DFT results

Calculations on the rhombohedral AuPd₂Sn₄ (10-11) surface (space group R-3m) (7.5 Å slab) with hybrid DFT (HSE06) (remark: doubtful: it includes the strain energy of another functional's geometry) yield a surface energy of 0.7 J/m2. Calculations on the rhombohedral Fe₇V₆ (10-11) surface (space group R-3m) (7.8 Å slab) with DFT (r2SCAN) (remark: doubtful) yield a mean distance to the nearest neighbour of 2.418 Å, a distance between the film's outermost nuclei of 7.603 Å and a shortest distance between two atoms of 2.318 Å. With DFT-PBEsol, we obtain for Sn at the S position (site 1 of 2) in orthorhombic Sc₂S₃ (discandium trisulfide) (space group Fddd) (1/24 substitution) (remark: doubtful: this method may have relaxed the cell to another structure than the given one) a net spin moment of the cell of 0.165 μB and a largest spin moment on one atom of 0.039 μB. With hybrid DFT (HSE06), we obtain for the rhombohedral F₆InZn (11-20) surface (space group R-3) (7.9 Å slab) a density of states within about 0.2 eV of the Fermi level of 0.472 states/eV per atom. With PET-OMat-S (machine-learned potential), we obtain for In substituting for Si in Y2Pt4Ga3Si (space group P-4m2) (1 in 4) a substitution energy of 0.8 eV. Calculations on a neutral Ti vacancy in rhombohedral NTi₃ (space group R-3c) (Ti-rich case, periodic cell with 32 atoms) with DFT (r2SCAN) yield a formation energy of 3.7 eV. Calculations on the (100) surface of YScAs (space group P4/nmm) (12.2 Å film) with DFT-PBEsol yield a work function of 3.4 eV. Calculations on the tetragonal CoMn₂Ni (100) surface (space group I-4m2) (3.5 Å slab) with DFT (r2SCAN) yield a calculated band gap of 0.0 eV. With r²SCAN+SOC, we obtain for Cu at the Au position in tetragonal AuPt₆W (space group P4/mmm) (1/4 substitution) (remark: doubtful: it includes the strain energy of another functional's geometry) a substitution energy of -0.4 eV. With HISS+SOC, we obtain for the cubic BiGaZn (110) surface (space group F-43m) (13.9 Å slab) a calculated band gap of 0.0 eV. With PET-OMat-S (machine-learned potential), we obtain for orthorhombic La₂Mn₄Sn₄Y (space group Immm) (remark: not the ground state) a formation energy of -0.3 eV/atom. With DFT (r2SCAN), we obtain for the (101) surface of IrNiSn4 (space group P4/mmm) (7.2 Å film) (remark: doubtful) a density of states within about 0.2 eV of the Fermi level of 0.369 states/eV per atom. Calculations on the monoclinic BeHg₅Te₆ (010) surface (space group Cm) (6.7 Å slab) with SCAN (remark: doubtful: it includes the strain energy of another functional's geometry) yield a surface energy of 0.2 J/m2. Calculations on the monoclinic AuI₆Tl (110) surface (space group C2/m) (12.9 Å slab) with optB88-vdW yield an ionization energy of 6.2 eV. Calculations on rhombohedral Mo₂V₂W (space group R-3m) with r²SCAN+SOC yield a volume of 15 Å³/atom. With WC, we obtain for neutral antisite Y on the Pd sublattice in orthorhombic Ga₂PdY (space group Cmcm) (calculated in a cell of 32 atoms) a density of states within about 0.4 eV of the Fermi level of 0.450 states/eV per atom.